Simulation summary

r²SCAN+U gives TiV2O7 in P21/c a K_0 of 44 GPa. r²SCAN+U+rVV10 predicts that V2Te2O7F2 in P-1 has a K_0 of 51 GPa. r²SCAN gives Hf3ZrNb2Al2 in Pm a K_0 of 124 GPa. r²SCAN gives ScZr4C4O in R3m a K_0 of 206 GPa. r²SCAN predicts that W3B4 in P-4m2 has a K_0 of 347 GPa. r²SCAN+U predicts that KSrIrWO6 in F-43m has a K_0 of 200 GPa. r²SCAN+rVV10 predicts that magnesium diselenite (MgSe2O5) in Pbcn has a K_0 of 68 GPa. GGA-PBEsol gives CaAu2Ga8 in I4/mmm a K_0 of 73 GPa. r²SCAN predicts that Na4Pd2O in I4/mmm has a K_0 of 57 GPa. r²SCAN gives CsCl-type nickel beryllide a K_0 of 200 GPa. GGA-PBEsol predicts that Mg2Ni3Cd3 in P4/mmm has a K_0 of 86 GPa. r²SCAN+U predicts that Cr2RuO6 in P42/mnm has a K_0 of 236 GPa. r²SCAN gives Mg6AsP3 in Ia-3 a K_0 of 60 GPa. GGA-PBEsol predicts that L12 LuGa3 has a K_0 of 79 GPa. r²SCAN predicts that Hg3V2O6 in P-1 has a K_0 of 36 GPa. r²SCAN gives SrAuIn6 in P4/mmm a K_0 of 49 GPa. r²SCAN gives sodium auride (NaAu) in Fm-3m a K_0 of 21 GPa. r²SCAN gives NaAg2Tl in Pmma a K_0 of 37 GPa. r²SCAN predicts that LuS2 in P-1 has a K_0 of 55 GPa. r²SCAN+rVV10 predicts that Cd2In6Sn2AsP9 in P1 has a K_0 of 68 GPa. r²SCAN gives silicon diphosphide (SiP2) in Pnnm a K_0 of 117 GPa. When SiP2 (phase not stated) is measured, the bulk modulus is 128.4 GPa (298 K). r²SCAN gives NbV4B6 in Cmmm a K_0 of 289 GPa. r²SCAN+rVV10 predicts that Nb2I5Br in Pmmn has a K_0 of 15 GPa. r²SCAN+U gives CoFeAu2O4 in R-3m a K_0 of 172 GPa. r²SCAN gives Sc3Zr3TaN8 in P2/m a K_0 of 214 GPa. r²SCAN predicts that Mg3NbN3F in Pmmm has a K_0 of 171 GPa. r²SCAN gives Mn2NSe in I-42d a K_0 of 90 GPa. r²SCAN+rVV10 predicts that WSBr in F-43m has a K_0 of 70 GPa. r²SCAN+rVV10 gives NaAc3GeTe3 in Pm-3m a K_0 of 48 GPa. GGA-PBEsol gives Sc2TiNbCN3 in P63mc a K_0 of 260 GPa. r²SCAN+rVV10 gives AgGaGeSiP4 in I-4 a K_0 of 91 GPa. GGA-PBEsol predicts that LaCuSi3 in I4mm has a K_0 of 104 GPa.